DFT results

CoGaSn in F-43m by PBEsol+DMFT -> largest lasting moment of a d shell in the paramagnet 0.148 μB, largest instantaneous moment of a d shell 1.340 μB, mass enhancement of the quasiparticles 1.292
aluminum vanadate in Cmcm by PBEsol+DMFT -> largest lasting moment of a d shell in the paramagnet 0.000 μB, largest instantaneous moment of a d shell 1.476 μB
VTe2 in R3m by PBEsol+DMFT -> largest lasting moment of a d shell in the paramagnet 0.794 μB, largest instantaneous moment of a d shell 2.017 μB, mass enhancement of the quasiparticles 1.812
Cr<sub>6</sub>S in P-31m by PBEsol+DMFT -> largest lasting moment of a d shell in the paramagnet 0.507 μB, largest instantaneous moment of a d shell 2.154 μB, mass enhancement of the quasiparticles 1.619
Ba<sub>2</sub>PdCuP<sub>2</sub> in Amm2 by PBEsol+DMFT -> largest lasting moment of a d shell in the paramagnet 0.025 μB, largest instantaneous moment of a d shell 0.650 μB, mass enhancement of the quasiparticles 1.010
ordered W<sub>0.8</sub>Mo<sub>0.2</sub> in P-1 by PBEsol+DMFT -> largest lasting moment of a d shell in the paramagnet 0.000 μB, largest instantaneous moment of a d shell 1.714 μB, mass enhancement of the quasiparticles 1.020
Ti<sub>3</sub>IrAgIn<sub>3</sub> in P-6 by PBEsol+DMFT -> largest lasting moment of a d shell in the paramagnet 0.234 μB, largest instantaneous moment of a d shell 1.648 μB, mass enhancement of the quasiparticles 1.202
ZrNbRe2 in No. 123 by PBEsol+DMFT -> largest lasting moment of a d shell in the paramagnet 0.000 μB, largest instantaneous moment of a d shell 1.689 μB, mass enhancement of the quasiparticles 1.009